MgZn2O3 (P21), neutral oxygen vacancy (V_O) (site 2 of 3), 24-atom cell, chemical potentials of the pure elements; MACE-MPA-0+D3(BJ) (machine-learned potential); formation energy: 5.41 eV
In2GaAlO6 (R3), neutral In-on-Al antisite, 40-atom cell, from the pure elements; DFT-PBEsol (remark: doubtful); formation energy: 4.27 eV
HfTi2Si3C6 (P31m), neutral silicon vacancy (V_Si), 36-atom cell, chemical potentials of the pure elements; DFT-PBEsol (remark: doubtful: it includes the strain energy of another functional's geometry); formation energy: 7.26 eV
Ca4Te3Se (Pm-3m), neutral tellurium on the calcium site (Te_Ca) (next to 6 Te), 32-atom cell, chemical potentials of the pure elements; revPBE (remark: doubtful: it includes the strain energy of another functional's geometry); formation energy: 5.90 eV
HfZr3O8 (I-42m), neutral hydrogen interstitial (H_i), 24-atom cell, chemical potentials of the pure elements; DFT (LDA); formation energy: 2.53 eV
Y3ScIn4Al4N12 (P3m1), neutral yttrium on the indium site (Y_In) (site 1 of 2), 24-atom cell, chemical potentials of the pure elements; DFT (r2SCAN); formation energy: -3.93 eV
LiMnAs (P4/nmm), neutral manganese vacancy (V_Mn), 24-atom cell, chemical potentials of the pure elements; DFT-PBEsol; formation energy: 1.12 eV
CaRh2 (Fd-3m), neutral O interstitial, 24-atom cell, Ca-rich; WC (remark: doubtful: it includes the strain energy of another functional's geometry); formation energy: -1.57 eV
GeSi2 (Imm2), neutral germanium vacancy (V_Ge), 30-atom simulation cell, Si-rich chemical potentials; DFT-PBEsol; formation energy: 3.53 eV
BaFe2Al9 (P6/mmm), neutral aluminum vacancy (V_Al) (10-fold site), 24-atom cell, chemical potentials of the pure elements; PET-OMat-S (machine-learned potential); formation energy: 1.91 eV
W2MoS4Se2 (Cm), neutral sulfur vacancy (V_S) (site 1 of 4), 27-atom cell, chemical potentials of the pure elements; PET-OMat-S+D3(BJ) (machine-learned potential); formation energy: 3.48 eV
TaMoN2 (P63/mmc), neutral nitrogen vacancy (V_N), 32-atom cell, chemical potentials of the pure elements; PET-OMat-S (machine-learned potential); formation energy: 3.07 eV
CaB3C3 (R3m), neutral boron vacancy (V_B), 28-atom cell, chemical potentials of the pure elements; DFT-PBE (remark: doubtful: it includes the strain energy of another functional's geometry); formation energy: 1.28 eV
SnSi4C5 (Cm), neutral silicon vacancy (V_Si) (site 4 of 4), 30-atom cell, chemical potentials of the pure elements; revPBE+D3(BJ) (remark: doubtful: it includes the strain energy of another functional's geometry); formation energy: 8.06 eV
tungsten mononitride (WN) (P3m1), neutral boron interstitial (B_i), (0001) biaxial strain ε = +1%, 36-atom cell, W-rich limit; PET-OMAD-S (machine-learned potential); formation energy: 3.16 eV
niobium diselenide (NbSe2) (P63/mmc), neutral niobium vacancy (V_Nb), 24-atom simulation cell, Nb-rich chemical potentials; PBE+D3(BJ); formation energy: 4.37 eV
YGaAl4N6 (Cm), neutral interstitial nitrogen (N_i), 36-atom cell, chemical potentials of the pure elements; DFT-PBEsol; formation energy: 3.04 eV
ZrTa7C8 (I4/mmm), neutral tantalum vacancy (V_Ta) (site 2 of 3), 32-atom cell, chemical potentials of the pure elements; DFT-PBEsol; formation energy: 4.63 eV
titanium trisulfide (TiS3), neutral sulfur vacancy (V_S) (4-fold site) in a sheet, 32-atom simulation cell, S-rich chemical potentials; DFT-PBEsol (remark: doubtful); formation energy: 2.59 eV
In4Al2PSb5 (P3m1), neutral Al vacancy (next to 3 P and 1 Sb), 36-atom cell, from the pure elements; PBE+D3(BJ) (remark: doubtful: it includes the strain energy of another functional's geometry); formation energy: 1.63 eV
Mo4Se7Te (P3m1), neutral selenium vacancy (V_Se) (site 3 of 7), 48-atom cell, chemical potentials of the pure elements; DFT (LDA) (remark: doubtful: it includes the strain energy of another functional's geometry); formation energy: 3.30 eV
ZnAlGaSe4 (I-4), neutral gallium on the aluminum site (Ga_Al), 35-atom cell, chemical potentials of the pure elements; r²SCAN+rVV10; formation energy: 0.75 eV
In3P2As (P3m1), neutral As-on-In antisite (next to 3 As and 1 P), 24-atom cell, from the pure elements; DFT (r2SCAN); formation energy: 2.10 eV
Zr2S3Se (P3m1), neutral sulfur vacancy (V_S) (site 2 of 3), 24-atom cell, chemical potentials of the pure elements; PBE+D3(BJ); formation energy: 3.97 eV
L1₁-ordered PtCu, neutral copper on the platinum site (Cu_Pt), 32-atom simulation cell, Cu-rich chemical potentials; MACE-MPA-0 (machine-learned potential); formation energy: -0.05 eV
Ba2TiNbO6 (P4/mmm), neutral interstitial barium (Ba_i), 30-atom cell, chemical potentials of the pure elements; DFT-PBEsol (remark: doubtful); formation energy: 10.46 eV
W4S5Se3 (P3m1), neutral selenium vacancy (V_Se) (site 2 of 3), 36-atom cell, chemical potentials of the pure elements; PBE+D3(BJ); formation energy: 2.83 eV
Ge3Si (R-3m), neutral germanium on the silicon site (Ge_Si), 32-atom simulation cell, Si-rich chemical potentials; SevenNet-l3i5 (machine-learned potential); formation energy: -0.09 eV
LaAlO3 (Cmcm), neutral Al vacancy (site 1 of 2), 30-atom cell, from the pure elements; DFT-PBEsol; formation energy: 12.05 eV
Al2PAs (P-4m2), neutral phosphorus on the aluminum site (P_Al), 32-atom cell, chemical potentials of the pure elements; PET-OMat-S+D3(BJ) (machine-learned potential); formation energy: 2.67 eV
Ti4Mo4C5 (Cm), neutral titanium vacancy (V_Ti) (site 1 of 3), 26-atom cell, chemical potentials of the pure elements; MACE-MPA-0 (machine-learned potential); formation energy: 4.46 eV
SnGe3Si2N8 (R3m), neutral nitrogen vacancy (V_N) (next to 2 Ge and 2 Si), 28-atom cell, chemical potentials of the pure elements; DFT-PBE (remark: doubtful: it includes the strain energy of another functional's geometry); formation energy: 3.27 eV